First-principles data

r2SCAN+rVV10 run on amorphous Zr2Al2O7, reaction Zr-O + NH3 → Zr-NH2 + H-O of one molecule with one Zr-O bond, at one 2.17 Å bond picked as typical, with the attacked Zr bonded to 8 O, and the leaving O to 1 Al and 2 Zr at angles of 97° and 112° to the bond, with the molecule beside it, before it reacts (remark: a learned potential made the glass; other bonds change too) finished: Zr···O separation of the attacked centre and the leaving atom = 2.14 Å, d(Zr–N) between the attacked atom and the N from the molecule = 4.52 Å, distance between the N of the molecule and the transferred H = 1.03 Å, distance between the leaving-group oxygen and the transferring hydrogen = 1.84 Å
transition-state theory with Eckart tunneling on CCSD(T)//ωB97X-D3(BJ) run on the gas-phase protolysis WO2Cl2 + (CH3)2NNH2 → WO2(CH3N(CH3)NH)Cl + HCl (remark: the same calculation in ωB97M-V missed its lab check on rates; its basis overbinds saddles with such heavy atoms, so the barrier is probably too low) finished: base-10 logarithm of the limiting high-pressure rate constant k_∞ in cm³ molecule⁻¹ s⁻¹ at 100 °C = -16.2, base-10 logarithm of the limiting high-pressure rate constant k_∞ in cm³ molecule⁻¹ s⁻¹ at 200 °C = -16.0, base-10 logarithm of the limiting high-pressure rate constant k_∞ in cm³ molecule⁻¹ s⁻¹ at 300 °C = -15.9, base-10 logarithm of the limiting high-pressure rate constant k_∞ in cm³ molecule⁻¹ s⁻¹ at 400 °C = -15.8